At the ωB97X-D3(BJ) level, the silyl-transfer reaction ZrF4 + SiHCl3 → Zr(SiCl3)F3 + HF in the gas phase shows a d(Zr-F) for the reacting bond of reactant 1 of 1.90 Å, a Mayer bond order of the reacting Zr-F bond in the first reactant of 0.92, a Hirshfeld atomic charge on zirconium in reactant 1 of 1.06 e, a length of the reacting H–Si bond in the second reactant of 1.47 Å and a Mayer bond order (MBO) of the reactive H–Si bond in the second reactant of 0.94.